Computed values

crystal, symmetry, system, theory, remark, result
Al2AsPO8, #82, -, MACE-MPA-0+D3(BJ) (machine-learned potential), -, VRH shear modulus G 19.62 GPa; polycrystalline Young's modulus (Hill) 44.01 GPa; elastic modulus C11 37.62 GPa; elastic modulus C12 -0.33 GPa; elastic modulus C13 14.39 GPa; elastic modulus C33 52.49 GPa
CoTiGe, #189, -, PBEsol, -, heat of formation -0.7 eV atom⁻¹
NiPtSi2, #31, "(100) surface plane, 7.0 Å film", PBE, -, E_vac − EF 4.8 eV
AuRbS, #63, "(100) surface plane, 9.9 Å film", PBEsol, -, average nearest-neighbor distance ⟨dNN⟩ 2.633 Å; height difference between the highest and lowest nuclei in the film 6.603 Å; minimum nearest-neighbour distance 2.301 Å
YLa3O6, #156, "(11-20) surface plane, 3.8 Å film", r2SCAN+rVV10, -, IP 4.4 eV
ordered Ga0.5Al0.5Sb, #160, -, SevenNet-l3i5 (machine-learned potential), -, heat of formation -0.2 eV atom⁻¹
Bi2Sb2Se3Te3, #8, "nanosheet, 1 layer", RPBE+D3, doubtful, electron affinity (EA) 4.6 eV
Ti2SrBaO6, #160, "neutral vacant titanium site (site 1 of 2), 30-atom cell, from the pure elements", SevenNet-l3i5+D3(BJ) (machine-learned potential), -, formation energy E_f 14.2 eV
HfTiN2, P2/m, "Pb substituting for Ti (site 2 of 2), 1 in 6", r2SCAN, -, DOS within ~0.4 eV of EF 0.362 states/eV per atom
CoAl2Ru, #225, "(110) surface plane, 8.2 Å film", PBE, -, DOS within ~0.2 eV of EF 0.871 states/eV per atom
GeSc2Te4, -, "substitutional gallium impurity at the germanium site in a sheet, 1 in 4", PBEsol, doubtful, net spin magnetic moment per cell 0.379 Bohr magnetons; largest local magnetic moment (spin contribution) 0.047 Bohr magnetons
SnHfO4, #65, "(010) surface plane, 10.4 Å film", r2SCAN+rVV10, -, electron affinity (EA) 5.3 eV